r2SCAN meta-GGA gives a W atom occupying a Ti lattice site in titanium carbide [Fm-3m, no. 225] (Δμi ≤ 0 and vacancy E_f ≥ 0 as the only bounds on the rich limits, no limits from other compounds) (remark: not checked against measurements) a solution energy (Ti-rich, W from bulk W) of -0.28 eV and a solution energy (C-rich, W from bulk W) of -1.08 eV.

rev-vdW-DF2 predicts that the band of the Si-O stretch of OH bonded to Si (one mode per cell) at the reacting site after the step O-H* + Hf(NEtMe)4 → O-Hf(NEtMe)3* + HNEtMe on Si(100)-(2×1) with coadsorbed OH and H (one pair per dimer, all OH along one edge of the dimer row) (1.2 nm² supercell) (remark: the product may have lower forms) has a harmonic wavenumber of 819 cm-1.

r2SCAN-D4//ωB97X-D3(BJ) predicts that the gas-phase dissociative electron attachment e⁻ + GeMe3(NHMe) → GeMe3⁻ + NHMe (remark: not checked against measurements) has a thermochemical threshold energy at 0 K of 2.08 eV.

r2SCAN meta-GGA gives F on O's site in amorphous In-Ga oxide (In:Ga = 1:5) (at an O site originally bonded to Ga at 1.83 Å, Ga at 1.95 Å, Ga at 1.95 Å) (remark: a learned potential made the glass; not checked against measurements; one site in one model) a reaction energy of filling the O vacancy (negative if favourable) (from ½F2, charge 0 when empty and +1 when filled, Fermi level at the conduction band minimum) of -5.26 eV and a reaction energy of filling the O vacancy (negative if favourable) (from ½F2, charge +2 when empty and +1 when filled, Fermi level at the conduction band minimum) of -4.82 eV.

HSE06+rVV10 on r2SCAN+rVV10 geometries gives one Sb atom on free-standing pristine hexagonal bilayer SiO2 (remark: the same calculation in r2SCAN+rVV10 missed its lab check) a binding energy (at its deepest site, against the free atom, positive if bound) of 0.16 eV.

transition-state theory on ωB97M-V//r2SCAN+rVV10 gives the reaction O-[C5H13O2Si]* + Hf(NMe2)4 → O-Hf(NMe2)3* + [C5H13O2Si]NMe2* (Hf(NMe2)4 = tetrakis(dimethylamido)hafnium) at a full inhibitor layer of trimethoxy(propyl)silane (bound by Si(nPr)(OMe)3 + H* → SiC5H13O2* + CH4O; 2.5 per nm²), less one molecule per cell, on amorphous HfO2 with 6.7 OH/nm² (1.19 nm² surface unit cell, gas-phase pressure of 10 Pa) (remark: not checked against measurements; a by-product's leaving isn't counted; from a constrained structure, not a true saddle; one patch of a glass that a learned potential made; other bonds change too; the product can fall back, so it assumes a further step that takes 1 s; the true top may be higher; with estimated vibrations) a log10 of the net rate per site in s⁻¹, ignoring competing reactions (150 °C) of -18.1, a log10 of the net rate per site in s⁻¹, ignoring competing reactions (250 °C) of -18.6 and a log10 of the net rate per site in s⁻¹, ignoring competing reactions (350 °C) of -18.9.

scalar-relativistic r2SCAN predicts that the isolated neutral P–Kr diatomic system (most stable electronic state found, plus sign indicates excess positive charge on the Kr side) has a dipole moment (3 Å apart) of 0.60 D, a dipole moment (3.25 Å apart) of 0.34 D and a dipole moment (3.5 Å apart) of 0.19 D.

HSE06 ΔSCF on r2SCAN geometries predicts that F on O's site next to a vacancy of O in bixbyite In2O3 [Ia-3] (charge +1, atom: F with 4 In at 2.21 to 2.52 Å and 5 O at 2.72 to 2.84 Å, part of the defect) (remark: such values missed their lab check, which had only other elements) has a core-level F 1s binding-energy shift (relative to F on O's site at charge +1) of -0.32 eV.

r2SCAN+rVV10 gives antipolar o-ZrO2 (Pbca) with 6.25% Al cation substitution compensated by 1.56% vacancies on the O sublattice (polar-phase (001) in-plane lattice, ε∥ = -1%, this phase in its lowest-energy epitaxial orientation, single quasirandom Zr30Al2O63 supercell) (remark: not checked against measurements) an energy relative to the polar Pca21 film of 1.5 meV per formula unit.

RPBE//r2SCAN+rVV10 predicts that the reaction SiH2Cl2(g) → SiH2Cl* + Cl* (dissociative adsorption) at the two atoms of one dimer (bare Si and bare Si) on otherwise H-covered Si0.5Ge0.5(001)-2×1 (2.46 nm² cell) (remark: r2SCAN+rVV10 missed its lab check on barriers; one random arrangement of the alloy) has an activation barrier (from the adsorbed state) of 0.00 eV, a transition-state energy (relative to the separated reactants) of 0.25 eV, a reverse barrier of 1.84 eV and an overall barrier (largest rise from any state to a later one) of 0.25 eV.

r2SCAN meta-GGA gives silicon nitride [P63/m, no. 176] (β-Si3N4 prototype, compression ∥ [2-1-10], all other σij = 0) (remark: the structure may change to another form before the highest stress) a transverse strain (along [0001], at 25.5% compressive strain) of 8.6 %.

r2SCAN-D4//ωB97X-D3(BJ) predicts that the gas-phase ion-pair formation e⁻ + BCl2(NMe3) → BCl2⁻ + NMe3⁺ + e⁻ (remark: not checked against measurements) has a thermochemical threshold energy at 0 K of 7.79 eV.

r2SCAN meta-GGA gives Mn guest atoms at the symmetric (11-21)[1-100] tilt boundary of hcp Ru (solute coverage 1.19 atoms/nm²) (remark: this method missed its lab check) a segregation energy from its most stable site in bulk Ru (negative if bound) (most stable site) of -0.37 eV.

r2SCAN meta-GGA gives an O atom (bonded to 4 Zn; 3.35 Å from the defect) at an O vacancy holding one H (charge +1; as H on metal; the missing O was bonded to 1 Ga and 3 Zn; nearest metals Zn at 1.8 Å, Zn at 1.9 Å, Zn at 2.3 Å, Ga at 2.8 Å and Zn at 3.3 Å) in a-In–Ga–Zn–O with cation ratio In:Ga:Zn = 1:3:6 (remark: not checked against measurements; a learned potential made the glass; without the cell's charged background, about 0.2 eV higher per unit of positive charge; with the core hole its sign may differ) an initial-state O 1s binding-energy shift (relative to its element's mean in the defect-free film) of 0.35 eV and an initial-state O 1s binding-energy shift (relative to the same atom without the defect) of 0.18 eV.

PBEsol ΔSCF on r2SCAN+rVV10 geometries predicts that an N atom (bonded to 2 C and Hf, and to Mg of the surface; N-C 1.46 Å, N-Hf 2.07 Å, N-surface Mg 2.42 Å) of intact adsorbed Hf(NMe2)4 on MgO(100) (clean surface) (surface concentration Γ = 0.71 nm⁻²) (remark: not checked against measurements) has a core-level N 1s binding-energy shift (relative to N bonded to 2 C and Hf in gaseous Hf(NMe2)4) of -0.19 eV.

LAK on r2SCAN geometries gives an In atom (neighbours O at 1.98, 2.04, 2.09 and 2.10 Å; nearest metal In at 3.06 Å; 2.56 Å from the defect) at an O vacancy (charge +1; the missing O was bonded to 4 In; nearest metals In at 2.1 Å, In at 2.2 Å, In at 2.6 Å, In at 2.6 Å and In at 3.7 Å) in amorphous In-Ga-Zn oxide (In:Ga:Zn = 3:1:1) (remark: a learned potential made the glass; the structure isn't a minimum in HSE06; it may ionize in a larger cell; this form is never the stable one in HSE06) a net s spin on the atom (in its PAW sphere) of 0.003 electrons, a net p spin on the atom (in its PAW sphere) of -0.002 electrons and a net d spin on the atom (in its PAW sphere) of 0.000 electrons.

r2SCAN+rVV10 predicts that a single Ru adatom on W(110) under 3% of biaxial tension has a distance to the nearest W atom (at its lowest site) of 2.40 Å, a height above the clean surface's outermost atom (at its lowest site) of 1.75 Å, a Bader charge (at its lowest site) of -0.68 e and a magnitude of its Hirshfeld spin moment (at its lowest site) of 0.00 μB.

transition-state theory on r2SCAN-D4//PBE0-D3(BJ) gives the gas-phase reaction HfCl3(NEtMe) → HfHCl3 + MeN=CHMe (remark: not checked against measurements; the saddle lies below the separated products) a log10 of the high-pressure rate constant in s⁻¹ (200 °C) of -6.5, a log10 of the high-pressure rate constant in s⁻¹ (300 °C) of -3.1 and a log10 of the high-pressure rate constant in s⁻¹ (400 °C) of -0.6.

RPBE//rev-vdW-DF2 predicts that breakdown of C2H5 already adsorbed on Al/Ir-terminated IrAl(110) into CH3* and CH2* (remark: not checked against measurements) has a reaction energy (each species adsorbed separately) of 0.48 eV.

one-shot HSE06 on r2SCAN+rVV10 orbitals and geometries gives a free-standing (112) slab of tetragonal (P42/nmc) ZrO2 with 8 cation layers (top and bottom surfaces each with 3 NH3 added per 37 Å², Miller indices of the 3.6 × 3.6 × 5.2 Å cell) (remark: not checked against measurements; it may have no barrier to the lower form; only metastable) a surface energy (mean of both faces, relative to the crystal and free NH3 at 0 K) of 0.42 J/m², an energy relative to the bulk monoclinic (P21/c) phase and free NH3 at 0 K of 219.2 meV per cation and an energy change from the bare film (per NH3 taken up, negative if favorable) of -0.909 eV.

RPBE ΔSCF on r2SCAN+rVV10 geometries predicts that a surface Ti atom (bonded to 5 N, and to O of the adsorbate; 0.1 Å below the adsorbate-free surface's top heavy atom; one of 2 alike) beside intact adsorbed hexafluoroacetylacetone (enol) on TiN(100) (clean surface) (surface concentration Γ = 0.86 nm⁻²) (remark: its lab check passed, but had no case like this; at best metastable, as a reacted form is lower) has a core-level Ti 2p3/2 binding-energy shift (relative to the substrate's own line) of 0.22 eV.

transition-state theory on rev-vdW-DF2//r2SCAN+rVV10 predicts that the reaction [C6H5N]H* + Hf(NMe2)4 → [C6H5N]Hf(NMe2)3* + HNMe2 (Hf(NMe2)4 = tetrakis(dimethylamido)hafnium) at a full inhibitor layer of aniline (bound by aniline → C6H6N* + H*; 4.5 per nm²), less one molecule per cell, on bare C54-TiSi2(001) (1.57 nm² cell, gas at 10 Pa) (remark: not checked against measurements; other bonds change too; the slab has a lower form; with estimated vibrations) has a log10 of the reaction probability per collision (250 °C) of -20.5.

HSE06 (relaxed in HSE06) predicts that self-trapped holes (a peroxide at charge +2) in amorphous In-Ga-Zn oxide (In:Ga:Zn = 2:1:3) (remark: a learned potential made the glass; not checked against measurements, and a related check on crystals missed) has a standard deviation over sites at the top of the valence band of the effective correlation energy U of 0.24 eV.

ωB97X-D3(BJ) predicts that the pre-abstraction complex for NbF5 + H → NbF4 + HF (gas phase) (doublet state) has an entropy at 298 K and 1 bar relative to the separated reactants of -51.8 J/(mol K), a total Hirshfeld charge on the first reactant's atoms of -0.03 e and a net spin population on the first reactant's atoms of 0.04.

CCSD(T)//ωB97X-D3(BJ) predicts that the exchange reaction MoOCl3(g) + BH3(g) → MoH(O)Cl2(g) + BH2Cl(g) (remark: not checked against measurements) has a reaction enthalpy at 298 K of -13.6 kJ/mol.

DFT-LDA gives AlN (wurtzite), O content 12.5% of anion sites, compensating cation vacancies 4.17% of cation sites (mechanically free, Al46N42O6 cell, homogeneous polarity inversion along the layered hexagonal pathway) (remark: the same calculation in r2SCAN+rVV10 missed its lab check; real films switch at far lower fields) an intrinsic coercive field from the path's steepest slope (forward) of 25.6 MV/cm and an intrinsic coercive field from the path's steepest slope (backward) of 25.5 MV/cm.

ωB97X-D3(BJ) gives gaseous GaBr (name: gallium monobromide) a zero-point energy of 0.017 eV and a harmonic wavenumber of 278 cm-1.

r2SCAN-D4/SMD//B3LYP-D4 predicts that the aqueous cleavage of the Si-N bond of Si(NHSiH3)2F-NHSiH3 (a cluster model of silicon nitride) by F⁻ (3 further explicit waters, etchant at 1 mol/L, associative path) (remark: this method missed its lab check; the change with temperature is unreliable; ωB97M-V's Si-N barriers are far below those from measured etch rates) has a log10 of the Eyring rate per bond in s⁻¹ (80 °C, 1 mol/L of etchant) of 0.3.

r2SCAN+rVV10 gives a free-standing (0001) film of 5 cation layers cut from layered hexagonal (P63/mmc) GaN (indexed on a 3.3 × 3.3 × 4.7 Å cell, bare) (remark: not checked against measurements; the k-mesh can miss a band edge) an ionisation energy (mean of both faces) of 5.36 eV, an electron affinity (mean of both faces) of 3.26 eV and a computed band gap (counting any surface states) of 2.09 eV.

r2SCAN meta-GGA gives cobalt at the coincidence-lattice interface of copper (111) with the nitrogen-terminated (0001) face of WC-type TaN (Cu-site substitutional solute 0.8 Å off the interface plane, 1 solute per 0.66 nm², 4:3 surface-cell ratio, 30° in-plane rotation, TaN under -0.6% and -0.6% strain) (remark: not checked against measurements; an idealized interface, with no sites tried inside the TaN) a segregation energy from a substitutional site in bulk Cu (negative if bound) of -0.39 eV.

HSE06 on r2SCAN geometries predicts that an O atom (bonded to 1 In and 3 Zn; 3.88 Å from the defect) at an O vacancy (charge +2; the missing O was bonded to 3 In and 2 Zn; nearest metals Zn at 2.2 Å, In at 2.4 Å, In at 2.4 Å, Zn at 2.4 Å and In at 2.6 Å) in amorphous In-Zn oxide (In:Zn = 1:2) (remark: such values missed their lab check; a learned potential made the glass) has a quadrupole coupling C_Q of ¹⁷O of -3.24 MHz.

scalar-relativistic Hartree-Fock predicts that a free pair of neutral sodium atoms (lowest state found, E(AB) − E(A) − E(B)) (remark: not checked against measurements) has an interaction energy (2.4 Å apart) of 0.514 eV and an interaction energy (2.6 Å apart) of 0.256 eV.